Calculated properties

When PrRe$_{4}$B$_{4}$ in P4$_{2}$/n, No. 86 is calculated with DFT (PBE) (remark: 4f moments left out), the net magnetization is 0.00 μ_B/atom.
When Ni$_{6}$SeO$_{8}$ in Fm$\bar{3}$m, No. 225 is calculated with r²SCAN+U, the net magnetization is 0.00 μ_B/atom.
We ran r2SCAN meta-GGA on FeNiPt$_{2}$ in P4/mmm, No. 123 and found that its net magnetization is 1.29 μ_B/atom.
When Li$_{3}$CrF$_{6}$ in P$\bar{3}$1m, No. 162 is calculated with r²SCAN+U, the mass density is 2.74 g/cm3 and the E$_{compound}$ − E$_{competing}$ phases is 81 meV atom⁻¹.
When Ra$_{4}$Ba$_{4}$PbGe$_{3}$ in Pm, No. 6 is calculated with r²SCAN+rVV10, the ΔH$_{f}$ is -0.61 eV per atom.
We ran r2SCAN meta-GGA on ordered Cs$_{1.5}$Li$_{1.5}$As in R$\bar{3}$m, No. 166 and found that its E$_{b}$ (indirect exciton, incl. ionic screening) is 0.0407 eV, its lowest exciton binding energy including phonon screening is 0.0407 eV, its ground-state exciton radius with lattice screening is 15.8 angstrom, its relative lowering of the ground-state exciton binding energy by lattice polarization is 59 % and its 90th-percentile phonon energy weighted by contribution to ionic screening is 24 meV.
We ran r2SCAN meta-GGA on the (111) surface of Zr3Cd in Pm-3m and found that its E$_{surf}$ is 1.63 J/m^2.
We ran G0W0 with the Bethe-Salpeter equation (from r²SCAN) on Cs$_{2}$HBr in R$\bar{3}$m, No. 166 (remark: estimated for the indirect exciton, with the direct one at 4.69 eV) and found that its calculated optical band gap (G0W0-BSE) is 4.56 eV.
We ran r2SCAN meta-GGA on magnesium gallate in R3m, No. 160 and found that its ΔH$_{f}$ is -2.36 eV per atom.
We ran r2SCAN meta-GGA on Cu$_{2}$ZnAl$_{2}$Se$_{5}$ in C222, No. 21 and found that its net magnetization is 0.00 μ_B/atom.
We ran HSEsol on CsBaBr$_{3}$ in R$\bar{3}$, No. 148 and found that its calculated band gap is 5.68 eV.
We ran r²SCAN+rVV10 on LaRu$_{2}$As$_{2}$ in I4/mmm, No. 139 and found that its shear modulus is 59 GPa and its elastic modulus (E) is 150 GPa.
When HfSi2C3 in R3m is calculated with DFT (PBE), the ΔH$_{f}$ is -0.09 eV per atom.
We ran r²SCAN+rVV10 on Tl$_{2}$SnF$_{6}$ in P$\bar{3}$m1, No. 164 and found that its ΔH$_{f}$ is -2.49 eV per atom.
We ran r²SCAN+rVV10 on ordered ZrI$_{1.5}$Br$_{0.5}$ in P2$_{1}$/m, No. 11 and found that its cell volume per atom is 30.7 Å3/atom.
When KBeP in P$\bar{6}$m2, No. 187 is calculated with HSE06 hybrid DFT, the calculated smallest direct band-gap energy E$_{g}$,dir is 2.07 eV.
We ran HSE06 hybrid DFT on LiGeBO$_{3}$ in P$\bar{3}$, No. 147 and found that its net magnetization is 0.00 μ_B/atom.
We ran r2SCAN meta-GGA on MgPdTe in F$\bar{4}$3m, No. 216 and found that its bulk elastic modulus is 83 GPa.
When GdPd$_{6}$Hg in Fm$\bar{3}$m, No. 225 is calculated with r2SCAN meta-GGA, the largest atomic magnetic moment is 7.00 μB, the μ_0M_s is 0.00 T, the magnitude of the spin polarization at the Fermi level is 0.0 % and the energy of the lowest non-ferromagnetic order relative to the ferromagnetic state is -1 meV per magnetic atom.
When Y(BF$_{4}$)F$_{2}$ in I$\bar{4}$, No. 82 is calculated with r2SCAN meta-GGA, the ΔH$_{f}$ is -3.74 eV per atom.
When NpPd$_{2}$Si$_{2}$ in I4/mmm, No. 139 is calculated with DFT (PBE), the ΔH$_{f}$ is -0.62 eV per atom.
We ran r2SCAN meta-GGA on CaIr$_{2}$B$_{2}$ in Fddd, No. 70 and found that its shear modulus is 65 GPa and its elastic modulus (E) is 174 GPa.
We ran r²SCAN+rVV10 on CsNaPtS2 in Cmc21, #36 and found that its net magnetization is 0.00 μ_B/atom.
We ran r²SCAN linear response, mean field on RbMnFeF6 in Pmmm and found that its mean-field Néel temperature T_N from linear-response theory is 569 K.
We ran r²SCAN+U on LiCrV6O8 in P2/m and found that its mass density is 5.31 g/cm3 and its E$_{compound}$ − E$_{competing}$ phases is 55 meV atom⁻¹.
We ran r²SCAN+rVV10 on Cs$_{2}$PbCl$_{2}$F$_{4}$ in I4/mmm, No. 139 and found that its net magnetization is 0.00 μ_B/atom.
When manganese selenite in Cc, No. 9 is calculated with r²SCAN+U, the ΔH$_{f}$ is -1.36 eV per atom. Experiment gives MnSeO3 (amorphous) a formation enthalpy of -165.9 kcal/mol (298 K, solution calorimetry).
We ran r2SCAN meta-GGA on NbW$_{8}$Mn in R3m, No. 160 and found that its cell volume per atom is 15.8 Å3/atom.
We ran r²SCANh on NaCaYH$_{6}$ in P$\bar{6}$, No. 174 and found that its cell volume per atom is 11.3 Å3/atom.
We ran PBEsol+DMFT at 600 K, paramagnetic on Cu$_{2}$MgO$_{4}$ in Fd$\bar{3}$m, No. 227 (double counting: following, kelvin: 600) and found that its DMFT-calculated electronic gap of the paramagnet is 2.4 eV, its maximum persistent local magnetic moment along one axis in the paramagnetic state (DMFT) is 1.6 μB and its largest unscreened (instantaneous) local moment along one axis within DMFT is 1.70 μB.
We ran r²SCAN+rVV10 on C$_{20}$Sb$_{3}$O$_{2}$F$_{5}$ in P1, No. 1 and found that its calculated band gap is 0.00 eV.
When Hf4Ag3 in I4/mmm is calculated with r2SCAN meta-GGA, the net magnetization is 0.00 μ_B/atom.